Calculated properties

compound & symmetry & system & method & remark & axial ⁹¹Zr hyperfine coupling b (A∥ = a + 2b) [MHz] \\
\hline
monoclinic ZrO2 & - & Se atom occupying an O lattice site (Se_O), charge -1, spin 1/2, on the O site with 3 Zr at a mean 2.09 Å, about C1 symmetry, nucleus: Zr with 7 O at 2.06 to 2.31 Å, 5.59 Å from the atom with the most spin & PBEsol on HSE06 geometries & hardly checked against measurements for such a metal; the orbital term is left out, and may be large; the isotropic part lacks core polarization & 0.42 \\
AlN & - & Mg atom occupying an Al lattice site paired with a Zr atom occupying an Al lattice site (Mg_Al–Zr_Al), charge +1, spin 1/2, about Cs symmetry, nucleus: Zr with 5 N at 2.03 to 2.91 Å, part of the defect, 5.03 Å from the atom with the most spin & PBEsol on HSE06 geometries & rough, as it's sensitive to the k-mesh; the isotropic part lacks core polarization & -0.86 \\
ordered Hf0.5Zr0.5O2 & #7 & La atom occupying a Zr lattice site paired with a W atom occupying a Hf lattice site (La_Zr–W_Hf), polar orthorhombic phase, Hf and Zr in alternate (001) planes, charge 0, spin 1/2, about C1 symmetry, nucleus: Zr with 7 O at 2.03 to 2.26 Å, 3.46 Å from the atom with the most spin & r2SCAN on HSE06 geometries & hardly checked against measurements for such a metal; the isotropic part lacks core polarization; in a test radical the isotropic part was over 25% off the all-electron value & -0.59 \\